LDA run on V3In in P63/mmc finished: volume = 14.6 Å³/atom
r²SCAN run on orthorhombic In6NSb5 in Pmmm finished: DOS near E_F (about ±0.4 eV) = 0.493 states/eV per atom
PET-OMat-S (machine-learned potential) run on tetragonal MgTaPtAu in P4mm finished: volume = 16.9 Å³/atom
r²SCAN+D3(BJ) run on monoclinic HfPt2Se6 in C2/m finished: density = 8.256 g/cm3, avg. NN distance r_NN = 2.531 Å, unit cell dimension a = 12.29 Å, lattice constant b = 3.713 Å, lattice constant c = 10.30 Å, conventional unit cell angle β = 116.9 °
PET-OMat-S (machine-learned potential) run on triclinic Zn2Ge2PAs3 in P1, P1 ordered phase finished: volume = 22.9 Å³/atom
GGA-PBEsol run on FrCs2Ag3Sb2 in R-3m finished: lowest optical phonon frequency at Γ (imaginary shown as negative) = 22.21 cm⁻¹, mean electronic dielectric constant ε_∞ = 7.913, static refractive index n(0) averaged over directions = 2.813
GGA-PBEsol run on monoclinic Mg8Pt4Pd2LiZn in P2/m finished: volume = 15.7 Å³/atom
PET-OMAD-S (machine-learned potential) run on orthorhombic MgIn2ZrN4 in Pmm2 finished: Hill shear modulus = 58.32 GPa, modulus of elasticity (Hill average) = 153.8 GPa, Poisson's ratio (Hill) = 0.319, polycrystalline longitudinal elastic wave velocity v_l = 6.078 km/s, polycrystalline shear wave velocity = 3.136 km/s, Debye temperature from elastic wave velocities = 433.3 K
r²SCAN+D3(BJ) run on monoclinic KOsOCl4 in C2/m, -0.8% [010] uniaxial strain finished: DOS near E_F (about ±0.2 eV) = 0.545 states/eV per atom, DOS spin polarization near E_F = -70.32 %, strain-induced change in total energy = 1.099 meV atom⁻¹, uniaxial stress (tension positive) = -2.002 GPa
rev-vdW-DF2 run on orthorhombic perovskite PbZrO3 in Pbam, biaxial ε_∥ = +3%, (001) plane finished: conduction-band effective mass = 0.37 m₀
TM run on rhombohedral SbNiF6 in R-3, under 6 GPa pressure finished: DOS near E_F (about ±0.2 eV) = 0.279 states/eV per atom, DOS spin polarization near E_F = -72.15 %, largest on-site spin moment = 1.606 μB
SG4 run on rhombohedral BaSrRhGe in R3m (remark: doubtful) finished: Fermi velocity averaged over the Fermi surface = 2.076 10⁵ m/s